Q: What does GGA-PBEsol give for Mn2Au3Al (space group P4mm)?
A: The electronic density of states near the Fermi level (within about 0.2 eV) is 0.587 states/eV per atom, the spin polarization ratio near the Fermi energy is -47.32 % and the maximum local spin moment is 3.955 μ_B.

Task: estimate the LDA result for a neutral S vacancy defect (Vac_S) (2-fold site) in In5As3S3 (space group Pm) (33-atom cell, from the pure elements) (remark: doubtful: it includes the strain energy of another functional's geometry).
Answer: energy of formation 1.3 eV

Task: estimate the LDA result for a neutral C vacancy defect (Vac_C) in Sc2C (discandium carbide) (space group R-3m) (36-atom cell, Sc-rich) (remark: doubtful: it includes the strain energy of another functional's geometry).
Answer: energy of formation 0.2 eV

Task: estimate the r²SCAN result for a (100)-cut slab of Cr5Mn (about 13 Å thick ({100} on the underlying cubic axes), with Mo for the outermost Cr).
Answer: electronic density of states near the Fermi level (within about 0.2 eV) 0.797 states/eV per atom

Experiment gives CdO (Fm-3m) a mean surface energy of 0.5 J/m² (rough surface enthalpy from heat of dissolution of powder, heat of solution calorimetry).
Task: estimate the GGA-PBEsol result for the (10-10) surface plane of CdO (cadmium oxide) (space group P6_3/m) (12.3 Å film).
Answer: surface formation energy 0.6 J m-2

Q: What does r2SCAN+SOC give for a neutral Au vacancy defect (Vac_Au) in Pt9AuCu2 (space group P4/mmm) (48-atom cell)?
A: The electronic density of states near the Fermi level (within about 0.4 eV) is 0.877 states/eV per atom.

Task: estimate the HSE result for the (110) surface of La2AsSe (space group P4/mmm) (6.1 Å film).
Answer: electronic density of states near the Fermi level (within about 0.2 eV) 0.398 states/eV per atom

Q: What does BEEF-vdW give for the (100) surface plane of LaBiO3 (space group Pnma) (12.9 Å film)?
A: The electron affinity is 3.2 eV.

Task: estimate the LDA result for the (010) surface plane of V4NiGa (space group Cmmm) (18.6 Å film).
Answer: electronic density of states near the Fermi level (within about 0.2 eV) 1.036 states/eV per atom

Task: estimate the LDA result for a neutral In vacancy defect (Vac_In) in Mg3Rh2PdIn3 (space group P-62m) (27-atom cell, from the pure elements) (remark: doubtful: it includes the strain energy of another functional's geometry).
Answer: energy of formation 2.2 eV

Task: estimate the MS1 result for Nb2Pt (space group I4/mcm) (remark: doubtful: it includes the strain energy of another functional's geometry).
Answer: formation energy from the elements -0.5 eV per atom

Experiment gives undoped ZnMoO4 (wolframite, P2/c) a band gap of 3.22 eV.
Q: What does PBE0-1/3 give for a Hg atom occupying a Zn lattice site (Hg_Zn) in wolframite-type zinc molybdate (1 in 4) (remark: doubtful: it relaxed to a cell whose proportions differ from the given one's by over 8%)?
A: The computed largest energy gap near the Fermi level is 4.886 eV and the computed HOMO-LUMO gap is 4.886 eV.

Q: What does r²SCAN give for LaUW2B8 (space group Amm2) (remark: doubtful)?
A: The ΔH_mix relative to UWB4 (Cmmm) and LaWB4 (Cmmm) is 22.76 meV/atom.

Task: estimate the N12 result for CaMgRu2O6 (space group P312) (remark: not the ground state).
Answer: atomic volume 12 A^3/atom

Task: estimate the GGA-PBEsol result for a Zn atom occupying a Pd lattice site (Zn_Pd) in LaPdP (space group P6_3/mmc) (1 in 8).
Answer: substitution energy 1.4 eV

Q: What does GGA-PBEsol give for Ti4Mn4Co4SnGe3 (space group P-43m)?
A: The atomic volume is 12 A^3/atom.